First-principles data

Q: What does PBEsol+DMFT give for rhombohedral ordered Zr$_{0.5}$Ti$_{0.5}$As [R3m]?
A: The largest lasting moment of a d shell in the paramagnet is 0.093 μB, the largest instantaneous moment of a d shell is 1.634 μB and the mass enhancement of the quasiparticles is 1.127.

Q: What does DFT-LDA give for the (11-20) surface of Zr2GaC [R-3m] (8.2 Å film)?
A: The density of states within about 0.2 eV of the Fermi level is 0.698 states/eV per atom.

Task: estimate the DFT (PBEsol) result for a neutral copper-on-zinc antisite defect (Cu$_\text{Zn}$) (site 3 of 4) in tetragonal Ru$_{2}$CuZn$_{9}$ [P4/mmm] (vs. pure elements, 48 atoms/cell).
Answer: formation energy 0.19 eV

Task: estimate the HSE06 hybrid DFT result for a substitutional yttrium impurity at the calcium site (Y$_\text{Ca}$) in cubic pyrochlore Ca$_{2}$Nb$_{2}$O$_{7}$ (sublattice concentration 1/8).
Answer: computed widest gap near the Fermi level 2.621 eV, computed gap between filled and empty levels 0.278 eV, net spin moment of the cell 1 μB and largest spin moment on one atom 0.332 μB
In experiments on undoped Ca2Nb2O7 (phase not stated), the band gap is 4.3 eV (powder).

Q: What does r2SCAN meta-GGA give for the (100) surface of Au5Ag2 [C2/c] (12.8 Å film)?
A: The work function is 4.89 eV.

Task: estimate the HSE06 hybrid DFT result for a (110) slab of tetragonal HfWO$_{4}$ [I4$_{1}$md] (9.6 Å thick).
Answer: ionization potential 4.69 eV

Q: What does HSE06 hybrid DFT give for a (11-20) slab of hexagonal PdNi$_{5}$ [P-6m2] (7.6 Å thick) (remark: doubtful: it includes the strain energy of another functional's geometry)?
A: The surface energy is 1.22 J/m2.

Q: What does DFT (PBEsol) give for a (311) slab of fcc Ag (8.6 Å thick)?
A: The density of states within about 0.2 eV of the Fermi level is 0.316 states/eV per atom.